{"formula": "6H-BaRuO₃", "case": "double counting: fixed, bands: r2scan, kelvin: 600", "xc": "r2SCAN+DMFT at 600 K with a fixed double counting, paramagnetic, with an assumed rate for phonons", "paramagnet's resistivity at 600 K by DMFT [μΩ cm]": 224}
{"formula": "VPd₂", "sg": "Immm, #71", "case": "j: 0.8, double counting: fixed, bands: r2scan, kelvin: 600", "xc": "r2SCAN+DMFT at 600 K with J = 0.8 eV and a fixed double counting, paramagnetic, with an assumed rate for phonons", "remark": "with mostly assumed scattering", "paramagnet's resistivity at 600 K by DMFT [μΩ cm]": 46, "paramagnet's Seebeck coefficient at 600 K by DMFT [μV/K]": 0.0}
{"formula": "NiRh₃O₆", "sg": "R3, #146", "case": "double counting: fixed, bands: r2scan, kelvin: 600", "xc": "r2SCAN+DMFT at 600 K with a fixed double counting, paramagnetic, with an assumed rate for phonons", "paramagnet's resistivity at 600 K by DMFT [μΩ cm]": 502}
{"formula": "Fe₃Ni₂Cu₃", "sg": "P4/mmm, #123", "case": "double counting: fixed, bands: r2scan, kelvin: 600", "xc": "r2SCAN+DMFT at 600 K with a fixed double counting, paramagnetic, with an assumed rate for phonons", "paramagnet's resistivity at 600 K by DMFT [μΩ cm]": 85, "paramagnet's Seebeck coefficient at 600 K by DMFT [μV/K]": -4}
{"formula": "KBa₃Mn₆Ga₂As₈", "sg": "P3̄m1, #164", "case": "j: 1.1, double counting: fixed, bands: r2scan, kelvin: 600", "xc": "r2SCAN+DMFT at 600 K with J = 1.1 eV and a fixed double counting, paramagnetic, with an assumed rate for phonons", "paramagnet's resistivity at 600 K by DMFT [μΩ cm]": 494}
{"formula": "Mg₂RuIrO₆", "sg": "R3, #146", "case": "double counting: fixed, bands: r2scan, kelvin: 600", "xc": "r2SCAN+DMFT at 600 K with a fixed double counting, paramagnetic, with an assumed rate for phonons", "paramagnet's resistivity at 600 K by DMFT [μΩ cm]": 230, "paramagnet's Seebeck coefficient at 600 K by DMFT [μV/K]": 17}
{"formula": "Mn₈InSn₃S₁₆", "sg": "Pmmm, #47", "case": "u: 4.0, double counting: fixed, bands: r2scan, kelvin: 600", "xc": "r2SCAN+DMFT at 600 K with U = 4 eV and a fixed double counting, paramagnetic, with an assumed rate for phonons", "paramagnet's resistivity at 600 K by DMFT [μΩ cm]": 763, "paramagnet's Seebeck coefficient at 600 K by DMFT [μV/K]": 39}
{"formula": "Ti₄V₄Fe₁₅Si₉", "sg": "F4̄3m, #216", "case": "double counting: fixed, bands: pbesol, kelvin: 600", "xc": "PBEsol+DMFT at 600 K with a fixed double counting, paramagnetic, with an assumed rate for phonons", "paramagnet's resistivity at 600 K by DMFT [μΩ cm]": 212}
{"formula": "MnFeN₂", "sg": "P4̄m2, #115", "case": "j: 1.15, double counting: fixed, bands: r2scan, kelvin: 600", "xc": "r2SCAN+DMFT at 600 K with J = 1.15 eV and a fixed double counting, paramagnetic, with an assumed rate for phonons", "paramagnet's resistivity at 600 K by DMFT [μΩ cm]": 193, "paramagnet's Seebeck coefficient at 600 K by DMFT [μV/K]": -6}
{"formula": "Na₂Ni₂Co₃AlO₁₂", "sg": "C2/m, #12", "case": "double counting: fixed, bands: r2scan, kelvin: 600", "xc": "r2SCAN+DMFT at 600 K with a fixed double counting, paramagnetic, with an assumed rate for phonons", "remark": "with mostly assumed scattering", "paramagnet's resistivity at 600 K by DMFT [μΩ cm]": 830}
{"formula": "Fe₃Co₂NiSi₂", "sg": "P4̄m2, #115", "case": "double counting: fixed, bands: pbesol, kelvin: 600", "xc": "PBEsol+DMFT at 600 K with a fixed double counting, paramagnetic, with an assumed rate for phonons", "paramagnet's resistivity at 600 K by DMFT [μΩ cm]": 162, "paramagnet's Seebeck coefficient at 600 K by DMFT [μV/K]": -27}
{"formula": "Fe₃CoSi₄", "sg": "P3, #143", "case": "double counting: fixed, bands: r2scan, kelvin: 600", "xc": "r2SCAN+DMFT at 600 K with a fixed double counting, paramagnetic, with an assumed rate for phonons", "paramagnet's resistivity at 600 K by DMFT [μΩ cm]": 445}
{"formula": "DyMnNi₄", "sg": "F4̄3m, #216", "case": "u: 7.6, j: 1.3, double counting: fixed, bands: r2scan, kelvin: 600", "xc": "r2SCAN+DMFT at 600 K with U = 7.6 eV, J = 1.3 eV and a fixed double counting, paramagnetic, with an assumed rate for phonons", "remark": "with mostly assumed scattering", "paramagnet's resistivity at 600 K by DMFT [μΩ cm]": 63, "paramagnet's Seebeck coefficient at 600 K by DMFT [μV/K]": 10}
{"formula": "Ru2VO6", "sg": "P42/mnm", "case": "u: 5.3, j: 0.67, double counting: following, bands: r2scan, kelvin: 600", "xc": "r2SCAN+DMFT at 600 K with U = 5.3 eV and J = 0.67 eV, paramagnetic, with an assumed rate for phonons", "remark": "with mostly assumed scattering", "paramagnet's resistivity at 600 K by DMFT [μΩ cm]": 166}
{"formula": "TaFe2Ru9Ga2Al4", "sg": "C2/m", "case": "double counting: fixed, bands: pbesol, kelvin: 600", "xc": "PBEsol+DMFT at 600 K with a fixed double counting, paramagnetic, with an assumed rate for phonons", "remark": "with mostly assumed scattering", "paramagnet's resistivity at 600 K by DMFT [μΩ cm]": 170, "paramagnet's Seebeck coefficient at 600 K by DMFT [μV/K]": 43}
{"formula": "MnFe₃Si₄", "sg": "R3, #146", "case": "j: 1.0, double counting: fixed, bands: r2scan, kelvin: 600", "xc": "r2SCAN+DMFT at 600 K with J = 1 eV and a fixed double counting, paramagnetic, with an assumed rate for phonons", "paramagnet's resistivity at 600 K by DMFT [μΩ cm]": 337}
{"formula": "FeTe", "sg": "Cmme", "case": "j: 0.74, double counting: fixed, bands: r2scan, kelvin: 600", "xc": "r2SCAN+DMFT at 600 K with J = 0.74 eV and a fixed double counting, paramagnetic, with an assumed rate for phonons", "paramagnet's resistivity at 600 K by DMFT [μΩ cm]": 444}
{"formula": "Ru₃V₂O₁₀", "sg": "P4₂/mnm, #136", "case": "double counting: fixed, bands: r2scan, kelvin: 600", "xc": "r2SCAN+DMFT at 600 K with a fixed double counting, paramagnetic, with an assumed rate for phonons", "remark": "with mostly assumed scattering", "paramagnet's resistivity at 600 K by DMFT [μΩ cm]": 172, "paramagnet's Seebeck coefficient at 600 K by DMFT [μV/K]": 14}
{"formula": "V7WO16", "sg": "Fmmm", "case": "double counting: fixed, bands: r2scan, kelvin: 600", "xc": "r2SCAN+DMFT at 600 K with a fixed double counting, paramagnetic, with an assumed rate for phonons", "paramagnet's resistivity at 600 K by DMFT [μΩ cm]": 182, "paramagnet's Seebeck coefficient at 600 K by DMFT [μV/K]": -22}
{"formula": "IrMo₂O₆", "sg": "P4₂/mnm, #136", "case": "double counting: following, bands: r2scan, kelvin: 600", "xc": "r2SCAN+DMFT at 600 K, paramagnetic, with an assumed rate for phonons", "remark": "with mostly assumed scattering", "paramagnet's resistivity at 600 K by DMFT [μΩ cm]": 139, "paramagnet's Seebeck coefficient at 600 K by DMFT [μV/K]": -16}
{"formula": "NiCrO₂", "sg": "P2₁/m, #11", "case": "double counting: fixed, bands: r2scan, kelvin: 600", "xc": "r2SCAN+DMFT at 600 K with a fixed double counting, paramagnetic, with an assumed rate for phonons", "paramagnet's resistivity at 600 K by DMFT [μΩ cm]": 504, "paramagnet's Seebeck coefficient at 600 K by DMFT [μV/K]": 49}
{"formula": "Fe₃Co₂Ir₃", "sg": "P4mm, #99", "xc": "r2SCAN+DMFT at 600 K with a fixed double counting, paramagnetic, with an assumed rate for phonons", "paramagnet's resistivity at 600 K by DMFT [μΩ cm]": 59, "paramagnet's Seebeck coefficient at 600 K by DMFT [μV/K]": -1}